Calculations on Pt_Zn in GaInZnO4 (R3m) with DD-RSH-CAM (remark: a further charge may be stable; the carriers may be the host's own; a charge may not be stable) yield a highest stable charge of 4 e.
Calculations on La_Ge in diamond-cubic Ge (Fd-3m) with r2SCAN with HSE06 band edges (remark: a further charge may be stable; this method missed its lab check) yield a highest stable charge of 1 e and a lowest stable charge of -1 e.